hafnium titanium carbide HfTi₂C₃ (C2/m) by SevenNet-l3i5 (machine-learned potential) -> G_VRH 172.6 GPa, VRH Young's modulus 416.7 GPa
Mn-Co-Ni-Al compound MnCo₂NiAl₄ (Cmmm), ordered, space group Cmmm, 71% unlike pairs by PBEsol -> density of states within about 0.4 eV of the Fermi energy 0.563 states/eV per atom, spin polarization near the Fermi level -21.17 %, largest single-site spin moment (m_max) 1.303 Bohr magnetons, ΔE relative to the Pmmm configuration 11.14 meV atom⁻¹
titanium cobalt silicide TiCoSi (Pnma) by PBE -> net magnetic moment μ 0.00 μB/atom
C₃Cr₂Nb₂Si (P3m1), (0001) biaxial strain, ε = +1% by LDA -> strain component in the direction normal to (0001) -1.089 %